Computed values

Crystal	Space group	Method	Result
PbSn3O8	Immm, no. 71	r²SCAN+rVV10	density 7.68 g/cm³; energy above competing phases 12 meV/atom; cohesive energy 4.73 eV/atom
Ga4SbSi3P3N12	P-43n, no. 218	DFT-r2SCAN	density 4.27 g/cm³; energy above competing phases -21 meV/atom; cohesive energy 4.99 eV/atom
YAlC	Cmcm	rev-vdW-DF2	density 4.37 g/cm³; energy above competing phases -14 meV/atom; states at Fermi level 0.13 per eV per atom
BiAsTe2S	R3m, no. 160	rev-vdW-DF2	density 6.63 g/cm³; energy above competing phases 27 meV/atom
Mg3B2O2	R-3m, no. 166	rev-vdW-DF2	density 3.13 g/cm³; energy above competing phases 58 meV/atom; states at Fermi level 0.11 per eV per atom
BeV2O4	I41/a, no. 88	r²SCAN+U	density 4.58 g/cm³; energy above competing phases 64 meV/atom
SrZn2O3	Immm, no. 71	DFT-r2SCAN	density 5.98 g/cm³; energy above competing phases 32 meV/atom; cohesive energy 4.25 eV/atom
Ge3SiS8	P-4m2, no. 115	r²SCAN+rVV10	density 3.18 g/cm³; energy above competing phases 38 meV/atom; cohesive energy 3.92 eV/atom
Nb15Si4N21	P3m1, no. 156	DFT-r2SCAN	density 6.92 g/cm³; energy above competing phases 53 meV/atom; cohesive energy 6.66 eV/atom; states at Fermi level 0.17 per eV per atom
NiZnAl4	P4/mmm, no. 123	DFT-r2SCAN	density 4.01 g/cm³; energy above competing phases 8 meV/atom; cohesive energy 3.68 eV/atom; states at Fermi level 0.29 per eV per atom
Ru2B	P63/mmc, no. 194	DFT-r2SCAN	density 10.45 g/cm³; energy above competing phases 60 meV/atom; cohesive energy 6.44 eV/atom; states at Fermi level 0.46 per eV per atom
In2UN4	Fd-3m, no. 227	DFT-r2SCAN	density 8.61 g/cm³; energy above competing phases 466 meV/atom; cohesive energy 4.46 eV/atom
Fe2Cr3O12	R-3, no. 148	r²SCAN+U	density 2.98 g/cm³; energy above competing phases -25 meV/atom
Ba3La2Te10	I4/mmm	rev-vdW-DF2	density 6.24 g/cm³; energy above competing phases 61 meV/atom; states at Fermi level 0.36 per eV per atom
Hg2W3MoSe6S2	P-3m1, no. 164	r²SCAN+rVV10	density 8.90 g/cm³; energy above competing phases 16 meV/atom; cohesive energy 4.52 eV/atom
Hg2PoSe	I-42d, no. 122	r²SCAN+rVV10	density 8.61 g/cm³; energy above competing phases 34 meV/atom; cohesive energy 1.77 eV/atom; states at Fermi level 0.01 per eV per atom